Simulation summary

cubic tetranickel nitride, +2.4% biaxial strain in the (001) plane, other dimensions held
functional: DFT-PBEsol
remark: without LO-TO splitting
highest-frequency Γ mode without LO–TO splitting: 584 cm^-1

Cs2NaCdF6 in Fm-3m, +3.6% biaxial strain in the (001) plane
functional: PET-MAD-S 1.6 (machine-learned potential)
remark: without LO-TO splitting
highest-frequency Γ mode without LO–TO splitting: 444 cm^-1

trigonal PbRu2O6 in P-31m
functional: SevenNet-l3i5 (machine-learned potential)
remark: without LO-TO splitting
highest-frequency Γ mode without LO–TO splitting: 550 cm^-1

hexagonal BaNiCuSi in P-6m2
functional: PET-OMat-S (machine-learned potential)
remark: without LO-TO splitting
highest-frequency Γ mode without LO–TO splitting: 321 cm^-1

cubic CaYCuGa in F-43m
functional: DFT-PBEsol
remark: without LO-TO splitting
highest-frequency Γ mode without LO–TO splitting: 206 cm^-1

tetragonal Mn2Fe2Ni in I4mm, +1% uniaxial strain along [001], other dimensions held
functional: MEAM (force field)
remark: without LO-TO splitting
highest-frequency Γ mode without LO–TO splitting: 245 cm^-1

trigonal Mo3S3Se2Te in P3m1, +1.6% uniaxial strain along [1-100]
functional: rVV10
remark: without LO-TO splitting
highest-frequency Γ mode without LO–TO splitting: 418 cm^-1

tetragonal Sr3In in P4/mmm
functional: PET-OMAD-S (machine-learned potential)
remark: without LO-TO splitting
highest-frequency Γ mode without LO–TO splitting: 102 cm^-1

rhombohedral BaSb2Al2O7 in R32, +1.2% uniaxial strain along [11-20]
functional: DFT-PBEsol
remark: without LO-TO splitting
highest-frequency Γ mode without LO–TO splitting: 972 cm^-1

Ba2Nb2O7 in C2/m, at 16 GPa
functional: DFT-PBEsol
remark: without LO-TO splitting
highest-frequency Γ mode without LO–TO splitting: 829 cm^-1

rhombohedral KTlSn2Br6 in R3
functional: DFT (r2SCAN)
remark: without LO-TO splitting
highest-frequency Γ mode without LO–TO splitting: 175 cm^-1

orthorhombic Ti3Mn in Immm
functional: PET-OMat-S (machine-learned potential)
remark: without LO-TO splitting
highest-frequency Γ mode without LO–TO splitting: 272 cm^-1

tetragonal TiPtNiZn in I-4m2, -2.25% uniaxial strain along [100]
functional: SevenNet-0 (machine-learned potential)
remark: without LO-TO splitting
highest-frequency Γ mode without LO–TO splitting: 185 cm^-1

trigonal ZrHf2SSe5 in P3m1
functional: r2SCAN+D3(BJ)
remark: without LO-TO splitting
highest-frequency Γ mode without LO–TO splitting: 304 cm^-1

tetragonal K2NaSbO4 in I-4
functional: DFT (LDA)
remark: without LO-TO splitting
highest-frequency Γ mode without LO–TO splitting: 685 cm^-1

trigonal KIrTe2 in P-3m1
functional: PBEsol0
remark: without LO-TO splitting
highest-frequency Γ mode without LO–TO splitting: 198 cm^-1

orthorhombic Sr2Mg3O5 in Immm
functional: DFT (r2SCAN)
remark: without LO-TO splitting
highest-frequency Γ mode without LO–TO splitting: 605 cm^-1

A15 Cr3Pt in Pm-3n, at 1.5 GPa
functional: PET-MAD-S 1.6 (machine-learned potential)
remark: without LO-TO splitting
highest-frequency Γ mode without LO–TO splitting: 235 cm^-1

monoclinic TaTiW2 in P2/m
functional: SevenNet-0 (machine-learned potential)
remark: without LO-TO splitting
highest-frequency Γ mode without LO–TO splitting: 234 cm^-1

AgInSn2 in P4/mmm
functional: hybrid DFT (HSE06)
remark: without LO-TO splitting
highest-frequency Γ mode without LO–TO splitting: 104 cm^-1

hexagonal YPd2Al3 in P6/mmm
functional: DFT (r2SCAN)
remark: without LO-TO splitting
highest-frequency Γ mode without LO–TO splitting: 457 cm^-1

InGa3AsSb3 in Cm, at 1.5 GPa
functional: PET-MAD-S 1.6 (machine-learned potential)
remark: without LO-TO splitting
highest-frequency Γ mode without LO–TO splitting: 180 cm^-1

Al3BN2P2 in P-4m2, at 8 GPa
functional: DFT (r2SCAN)
remark: without LO-TO splitting
highest-frequency Γ mode without LO–TO splitting: 763 cm^-1

tetragonal CdSnZn2Te4 in I-4, +1.5% uniaxial strain along [001], other dimensions held
functional: PET-OMat-S (machine-learned potential)
remark: without LO-TO splitting
highest-frequency Γ mode without LO–TO splitting: 155 cm^-1

La4AlGa3 in Cm, +2% biaxial strain in the (001) plane
functional: CHGNet 0.3.0 (machine-learned potential)
remark: doubtful: it relaxed to a cell whose proportions differ from the given one's by over 8%; without LO-TO splitting
highest-frequency Γ mode without LO–TO splitting: 158 cm^-1

Y2Ge2O7 in C2/m
functional: CHGNet 0.3.0+D3(BJ) (machine-learned potential)
remark: without LO-TO splitting
highest-frequency Γ mode without LO–TO splitting: 882 cm^-1

rhombohedral GaAl3Sb4 in R3m
functional: DFT-PBEsol
remark: without LO-TO splitting
highest-frequency Γ mode without LO–TO splitting: 324 cm^-1

monoclinic Mg2CoZn2Hg in C2/m, on the lattice of Mg2CoZn2Cu
functional: hybrid DFT (HSE06)
remark: without LO-TO splitting
highest-frequency Γ mode without LO–TO splitting: 350 cm^-1

orthorhombic Sc2HfO4 in Cmmm
functional: DFT-PBEsol
remark: without LO-TO splitting
highest-frequency Γ mode without LO–TO splitting: 513 cm^-1

trigonal SnGe12Si3 in P3m1, +3% biaxial strain in the (0001) plane, other dimensions held
functional: DFT (r2SCAN)
remark: without LO-TO splitting
highest-frequency Γ mode without LO–TO splitting: 385 cm^-1

orthorhombic AlMo5 in Cmmm
functional: PET-OMat-S (machine-learned potential)
remark: without LO-TO splitting
highest-frequency Γ mode without LO–TO splitting: 313 cm^-1

monoclinic CsLi2Au3Br6 in C2/m
functional: DFT-PBEsol
remark: without LO-TO splitting
highest-frequency Γ mode without LO–TO splitting: 282 cm^-1